Simulation summary

compound; space group; functional; formation energy [eV per atom]
tetragonal Na₂Mg₅In₃; No. 139; r²SCAN+rVV10; -0.12